Computed values

Within r²SCAN, antiperovskite La₃InO (space group Pm-3m, #221) (spin-orbit: if heavy) is found to have a logarithmic mean energy of the phonons that couple in r2SCAN, with any correction for spin-orbit coupling of 13.1 meV and a product of λ and the phonons' mean square energy in r2SCAN, with any correction for spin-orbit coupling of 102 meV².

Within r²SCAN+U, Ni₃Mo₂O₆ (space group C2/m, #12) is found to have a shear modulus of 86 GPa and a Young's modulus of 221 GPa.

Within HSE, Cu4Si5S8 (space group I-4m2) is found to have a calculated least direct gap of 3.35 eV, a density of 2.55 g/cm³ and an energy above competing phases of 91 meV/atom.

ordered CsTa₀.₄Nb₀.₆O₂F₂ (space group Cm, #8) was studied in r²SCAN, where its formation energy equals -3.17 eV/atom.

BaTeF₆ (space group Cm, #8) was studied in r²SCAN+rVV10, where its density equals 5.17 g/cm³ and its cohesive energy equals 4.29 eV/atom.

Within r²SCAN, GdWN3 (space group Pna21) is found to have a shear modulus of 79 GPa and a Young's modulus of 209 GPa.

SiC (space group Pnnm, #58) was studied in HSE, where its calculated least direct gap equals 3.75 eV, its density equals 3.20 g/cm³ and its energy above competing phases equals 41 meV/atom. In the lab, SiC (3C, F-43m) shows a smallest direct gap of 6.0 eV (298 K). In the lab, SiC (phase not stated) shows a density of 3.21 g/cm³ (300 K).

Within r²SCAN, ordered Ga₁.₅Al₁.₅O₄ (space group R3m, #160) is found to have a volume of 10.9 Å³/atom.

Within r²SCAN+rVV10, Bi3PdGe2Sb3O18 (space group P312) is found to have a volume of 12.8 Å³/atom.

Within r²SCAN, the (010) surface plane of Zr₃S₄ (space group Cmmm, #65) is found to have a surface energy of 0.61 J/m2.

Ti₂W₃Re₂Os (space group R-3m, #166) was studied in r²SCAN, where its volume equals 15.2 Å³/atom.

Within r²SCAN, Nb₃N₄ (space group Pm-3m, #221) is found to have a least plasma energy over polarisations of 7.07 eV, a ratio of the second-greatest to the greatest of the three principal plasma energies of 1, a share of sunlight that a flat surface absorbs of 37 %, a transmittance of daylight through a film 10 nm thick of 24 %, a plasmonic quality −ε1/ε2 at 633 nm of 0.00 and a reflectance at 633 nm of 39 %.

Within r²SCAN+D4, the (0001) surface plane of TeS₂ (space group R-3m, #166) is found to have a surface energy of 0.13 J/m2.

Within r²SCANh, CdSb₂ (space group I4₁22, #98) is found to have a volume of 31.9 Å³/atom.

Within r²SCAN with the gap of HSE06, with independent particles, SrRu₂O₆ (space group P-31m, #162) is found to have a film's extinction coefficient k at 365 nm of 1.61 and a film's refractive index n at 365 nm of 1.77.

Within r²SCAN+U, ordered Cs₀.₅Rb₀.₅Ti₂V₃O₁₂ (space group R-3, #148) is found to have a density of 3.33 g/cm³ and an energy above competing phases of 0 meV/atom.

The (0001) surface of CaPtO3 (space group R-3) was studied in r²SCAN, where its surface energy equals 0.76 J/m2.

Li₂Ti₃Pt₂AuAl₃ (space group Imm2, #44) was studied in B3LYP, where its volume equals 15.8 Å³/atom.

Within a model fitted to full electron-phonon transport (PBEsol, on bands fitted to HSE06's, with spin-orbit coupling), LiTaIrGa (space group F-43m, #216) (carriers: electrons) is found to have a best power factor with electrons, as a mean over directions, by a model fitted to full matrix elements of 33 μW/(cm K²).

ScTi₂Ru₃ (space group Cmmm, #65) was studied in r²SCAN, where its magnetic moment equals 0.00 μB/atom.

ScMgZn₂ (space group Fm-3m, #225) was studied in r²SCAN, where its formation energy equals -0.34 eV/atom.

Within r²SCAN, the (010) surface plane of CaB₂C₁₄ (space group Fmm2, #42) (remark: may be polar) is found to have a surface energy of 0.62 J/m2.

GaSi4C4N (space group R3m) was studied in r²SCAN, where its calculated least direct gap equals 3.67 eV.

LiSiC₂ (space group I-4m2, #119) (gap: G0W0) was studied in the Bethe-Salpeter equation (on r²SCAN's bands, from G0W0's gap), where its calculated photon energy of the first bright exciton (counted from G0W0's gap) equals 2.96 eV.